{"formula": "reaction H₂O + Si(SiH₃)₃(NHSiH₃) → SiH₃(NH₂) + Si(OH)(SiH₃)₃ in aqueous solution", "case": "un-ionized molecules at 1 M in pure water, without explicit solvation", "xc": "LC-ωPBE-D3(BJ)/SMD//B3LYP-D4", "remark": "checked against only a few measurements", "reaction free energy at 25 °C [kJ mol⁻¹]": -19.9}
{"formula": "MgO", "sg": "Fm-3m", "case": "F on O's site next to N on O's site, charge +1, spin 1/2, about C2 symmetry, nucleus: O with 6 Mg at 2.09 to 2.11 Å, 3.02 Å from the atom with the most spin, mean of 2 alike", "xc": "HSE06", "remark": "the sign means little, as η is near 1", "nuclear quadrupole coupling constant of ¹⁷O [MHz]": 0.13, "quadrupole asymmetry parameter": 0.95}
{"formula": "Pca2₁ Hf₀.₅Zr₀.₅O₂ with 12.5% Y on cation sites, compensated by vacancies on 3.12% of O sites", "case": "0% biaxial strain relative to the polar phase's (001) plane, lowest-energy orientation for this phase, one Hf₁₄Zr₁₄Y₄O₆₂ SQS cell", "xc": "r2SCAN", "remark": "not checked against measurements", "shortest lattice parameter of the pseudocubic cell [Å]": 5.090, "intermediate-length cell edge in the pseudocubic setting [Å]": 5.141, "pseudocubic long-axis length [Å]": 5.273}
{"formula": "uncovered (0001) face of ruthenium", "case": "band of the bend of CH bonded to two C and Ru (mixed with the C-C stretch of CH bonded to two C and Ru; the highest in wavenumber of 7 such; one mode per cell) at the reacting site after the step C5H5* → C5H4* + H* (earlier: Cp is adsorbed alone), cell area 1.0 nm²", "xc": "r2SCAN+rVV10", "remark": "such values missed their lab check in r2SCAN+rVV10; the product may have lower forms", "ω_harm [cm⁻¹]": 1327, "harmonic frequency ω of the deuterated analog (D for H) [cm⁻¹]": 1203}
{"formula": "SiHCl3 adsorbed on Rh(100)", "xc": "optB88-vdW//rev-vdW-DF2", "remark": "the same calculation in rev-vdW-DF2 missed its lab check; some starts fell apart, so it may be short-lived", "adsorbate binding energy (negative = attractive) [eV]": -0.70, "reaction energy to form it from the gases HCl, SiH₄ and H₂ [eV]": -3.20}
{"formula": "amorphous gallium zinc oxide with an atomic Ga:Zn ratio of 1:2", "case": "O atom (bonded to 2 Ga and 1 Zn; to 1 Ga and 2 Zn without the defect; 2.79 Å from the defect) at interstitial H (charge -1; as H on metal; nearest metals Ga at 1.5 Å, Ga at 2.6 Å, Zn at 2.9 Å, Zn at 3.0 Å and Ga at 3.1 Å)", "xc": "r2SCAN", "remark": "not checked against measurements; a learned potential made the glass; usually not the lowest form at this charge; includes a lasting rearrangement of the glass; without the cell's charged background, about 0.2 eV higher per unit of positive charge; with the core hole its sign may differ", "initial-state ΔBE(O 1s) vs. the O mean in the defect-free film [eV]": 0.23, "change in the atom's initial-state O 1s binding energy on introducing the defect [eV]": 0.43}
{"formula": "titanium silicide TiSi₂", "sg": "No. 63", "case": "iodine interstitial, energetically most favorable site, I from gaseous I2 dislodges Si and takes its place, 6 Ti and 9 Si around I, host Si moved off regular sites", "xc": "RPBE on rescaled r2SCAN geometries", "remark": "not checked against measurements; the lowest interstitial has a host atom off its site, which may take a high barrier to reach; the small cell strains the interstitial, raising its energy", "solution energy without ZPE correction [eV]": 8.50, "heat of solution with the ZPE correction calculated in r2SCAN [eV]": 8.52}
{"formula": "clean diamond C(100)(2×1), symmetric-dimer reconstruction", "case": "surface C atom (bonded to 3 C, and to O of the adsorbate; 0.1 Å above the adsorbate-free surface's top heavy atom) beside intact adsorbed MoO2Cl2, surface concentration Γ = 0.99 nm⁻²", "xc": "r2SCAN+rVV10", "remark": "partly dissociated, with a bond stretched by over 18%", "min. C-C bond distance [Å]": 1.53, "longest C-C bond distance [Å]": 1.65, "C–O bond length to the adsorbate [Å]": 1.41}
{"formula": "the aqueous equilibrium [As(C3H2O4)(OH)4]⁻ ⇌ [AsO2(C3H2O4)(OH)]²⁻ + H2O + H⁺", "case": "ligand, in any protonation state: malonate", "xc": "ωB97M-V/C-PCM//B3LYP-D4 with no outer waters and a literature proton hydration energy", "remark": "the same calculation in ωB97M-V/SMD missed its lab check", "acid dissociation exponent at 25 °C": 8.0}
{"formula": "clean TiN(100)", "case": "N atom (in C4H10N; bonded to 2 C, and to Ti of the surface) of the adsorbed product of the step Ta(NtBu)(NEt2)3 → Ta(NtBu)(NEt2)2* + NEt2*, surface concentration Γ = 0.86 nm⁻²", "xc": "RPBE ΔSCF on r2SCAN+rVV10 geometries", "remark": "its lab check passed, but had no case like this; the product may have lower forms; the hole is probably overscreened in this small cell", "N 1s binding energy (referenced to the Fermi level, calibrated to one measured line) [eV]": 397.82, "N 1s BE shift from the substrate signal [eV]": 0.60}
{"formula": "3R-MoS₂", "sg": "No. 160", "case": "bismuth substitutional on molybdenum", "xc": "HSE06", "remark": "spin-orbit coupling matters here, and is left out; this method missed its lab check", "(0/-) thermodynamic transition level above the valence band edge [eV]": 0.17, "(0/-) thermodynamic transition level below the conduction band edge [eV]": 1.12}
{"formula": "HfO2", "sg": "Pca21", "case": "Y on Hf's site next to Zr on Hf's site, charge 0, spin 1/2, about C1 symmetry, nucleus: Hf with 7 O at 2.03 to 2.25 Å, 2.25 Å from the atom with the most spin", "xc": "DD-PBE0 on HSE06 geometries", "remark": "the electron may be partly the host's own", "N↑ − N↓ in the atom's Voronoi cell [electrons]": -0.005}
{"formula": "polar orthorhombic (Pca21) Hf0.5Zr0.5O2 with Be on 3.12% of the cation sites and compensating vacancies on 1.56% of the O sites", "case": "(111) film at 0% biaxial strain, one quasi-random Zr16Hf15BeO63 cell, uniform polarization reversal with the polar and spacer layers swapping roles", "xc": "r2SCAN", "remark": "not checked against measurements", "ΔEsw (switching barrier) [meV per formula unit]": 51.2, "energy of the switched state referenced to the as-built state, dopants staying on the same sites [meV per formula unit]": 4.7, "switched charge density along c divided by two (Ps) [μC/cm2]": 45.5}
{"formula": "Ti(N(CH3)2)4 adsorbed on Si/Ti-terminated Ti5Si3(0001)", "xc": "optB88-vdW//rev-vdW-DF2", "remark": "the same calculation in rev-vdW-DF2 missed its lab check on binding energies", "ΔG_ads (harmonic approximation, 200 °C, 10 Pa) [eV]": -1.44, "ΔG_ads (harmonic approximation, 300 °C, 10 Pa) [eV]": -1.06, "ΔG_ads (harmonic approximation, 400 °C, 10 Pa) [eV]": -0.68}
{"formula": "3C-SiC", "sg": "F-43m", "case": "Au on Si's site, 3C polytype, charge -2, spin 1/2, about Cs symmetry, nucleus: C with 3 Si at 1.82 to 1.84 Å and 1 Au at 2.14 Å, with the most spin", "xc": "r2SCAN on HSE06 geometries", "remark": "in a test radical the isotropic part was over 25% off the all-electron value", "isotropic ¹³C hyperfine coupling constant [MHz]": 53.1, "dipolar ¹³C hyperfine coupling constant T (A∥ = a_iso + 2T) [MHz]": 29.6}
{"formula": "amorphous gallium zinc oxide with an atomic Ga:Zn ratio of 1:5", "case": "O atom (neighbours Ga at 1.83 Å (which has 4 O), Zn at 1.96 Å (4 O), Zn at 1.99 Å (4 O), Zn at 2.44 Å (5 O)), quenched, defect-free, sample ID 7", "xc": "LAK ΔSCF on r2SCAN geometries", "remark": "not checked against measurements; a learned potential made the glass", "O 1s binding energy relative to the average for oxygen in the defect-free film [eV]": -0.06}
{"formula": "zinc-blende InP", "sg": "No. 216", "case": "defect pair of a magnesium substitutional on indium and a silicon substitutional on indium, charge 0, Cs symmetry, local vibrational mode: the 8th highest of 12 found about its light atoms, in a phonon gap", "xc": "r2SCAN", "remark": "further local modes may be missing", "fraction of the mode's kinetic energy on a P atom 2.32 Å from the defect's Si atom (smaller fraction of 2 such atoms)": 0.04}
{"formula": "interstitial H near SiO₂ on polar Al₀.₂₅Ga₀.₇₅N faces", "case": "2.4 Å into the amorphous SiO2 from interface 1, the metal face, (0001), of Al0.25Ga0.75N against SiO2, bonded to 1 O at charge +1, bonded to 1 Al + 1 Si at charge -1", "xc": "HISS", "remark": "one site in one model; its depth differs with its charge; the same calculation in HSE06 missed its lab check", "thermodynamic charge transition level ε(+1/-1) referenced to the Al₀.₂₅Ga₀.₇₅N valence band maximum [eV]": 3.28}
{"formula": "single Re atom on free-standing monolayer 1H-WSe₂ with a V_WSe6 vacancy complex (one W and its six Se neighbours missing)", "case": "adsorbed state, relaxed", "xc": "r2SCAN+rVV10", "QB(Re) [e]": -0.12, "Hirshfeld moment on Re [Bohr magnetons]": 1.98, "spin moment of the whole cell (N↑ − N↓) [Bohr magnetons]": 1, "shortest rhenium–tungsten distance [Å]": 2.94}
{"formula": "interstitial H near the interface of Si3N4 on Si(111)", "case": "4.1 Å into the Si from interface 2, bonded to 2 Si at charge +1, bonded to 1 Si at charge -1", "xc": "TASK", "remark": "one site in one model; its depth differs with its charge; the same calculation in HSE06 missed its lab check", "Et − Ev (0/-1), Si [eV]": 0.84}
{"formula": "polar orthorhombic Hf₀.₅Zr₀.₅O₂ (S.G. 29, Pca21), 1.56% O site vacancies, uncompensated", "case": "uniform cation-plane-crossing switching path through Pbcm (oxygen crosses), (111) film, ε_biax = -2%, one quasirandom Hf₁₆Zr₁₆O₆₃ cell", "xc": "PBEsol", "remark": "the same calculation in r2SCAN+rVV10 missed its lab check; real films switch at far lower fields", "forward intrinsic coercive field (maximum-slope estimate from the switching path) [MV/cm]": 17.5, "Ec,int from the path's maximum slope, backward direction [MV/cm]": 16.0}
{"formula": "amorphous gallium zinc oxide with an atomic Ga:Zn ratio of 5:1", "case": "O atom (bonded to 2 Ga and 1 Zn; 3.20 Å from the defect) (the lower in shift of 2 such) at an O vacancy (charge 0; the missing O was bonded to 2 Ga and 1 Zn; nearest metals Zn at 1.6 Å, Ga at 1.7 Å, Ga at 1.7 Å, Ga at 3.2 Å and Ga at 3.7 Å)", "xc": "r2SCAN", "remark": "not checked against measurements; a learned potential made the glass; with the core hole its sign may differ", "initial-state ΔBE(O 1s) vs. the O mean in the defect-free film [eV]": -0.30, "change in the atom's initial-state O 1s binding energy on introducing the defect [eV]": -0.24}
{"formula": "W", "sg": "No. 229", "case": "randomly distributed substitutional Ag on W sites, 12.0 defects per 100 lattice sites", "xc": "r2SCAN on PBEsol geometries", "DOS at EF [states/(eV atom)]": 0.49}
{"formula": "Ge diffusing along the Cu(111)/TiN(111) CSL interface (Ti termination)", "case": "4:3 surface unit cells, twist angle 30°, in-plane strain in TiN of -2.4% and -2.4%", "xc": "r2SCAN", "remark": "this method missed its lab check; an idealized interface", "ΔE_sub of Ge relative to the most stable Ge state there [eV]": 0.00, "E(Ge_Cu + V_Cu pair) − E(most stable Ge state there) [eV]": 0.62, "E(Ge interstitial or interstitialcy) − E(most stable Ge state there) [eV]": 0.93}